Calculated properties

Pd₅Ge (space group No. 12) by r²SCAN -> ΔEf -0.28 eV/atom
VTaTi₂Ge₂ (space group No. 115) by PET-MAD-S 1.6 (machine-learned potential) -> ΔEf -0.59 eV/atom
AlIn₂AsSb₂ (space group No. 119) by rSCAN -> ΔEf -0.28 eV/atom
PtSn₂S₃Se₃ (space group No. 156) by rVV10 -> ΔEf -0.38 eV/atom
Ti5VAl2C4 (space group P3m1) by HSE -> ΔEf -0.90 eV/atom
ZnHg₂SSe₂ (space group No. 156) by TM (remark: doubtful: it includes the strain energy of another functional's geometry) -> ΔEf -0.26 eV/atom
TaNa₃Se₂Po₂ (space group No. 42) by PET-MAD-S 1.6 (machine-learned potential) -> ΔEf -0.86 eV/atom
ordered Ge₀.₅Si₀.₅C (space group No. 160) by LAK (remark: doubtful: it includes the strain energy of another functional's geometry) -> ΔEf 0.04 eV/atom